According to DFT-HSE06, bcc cobalt (remark: doubtful: it includes the strain energy of another functional's geometry) has an energy relative to the Pm-3n structure of -195.5 meV/atom.